DFT results

Formula, Case, Theory, Remark, NQCC C_Q for Ga-71 [MHz], Quadrupolar asymmetry
amorphous gallium-zinc oxide (5:1 Ga:Zn), "Ga atom (neighbours O at 1.81, 1.85 and 1.95 Å; H at 1.55 Å; nearest metal Ga at 2.73 Å; 1.55 Å from the defect) at an O vacancy holding one H (charge +1; as H on metal; the missing O was bonded to 3 Ga; nearest metals Ga at 1.6 Å, Ga at 2.0 Å, Ga at 3.0 Å, Ga at 3.1 Å and Zn at 3.3 Å)", DFT (r2SCAN), such values missed their lab check; a learned potential made the glass; includes a lasting rearrangement of the glass, 31.0, 0.83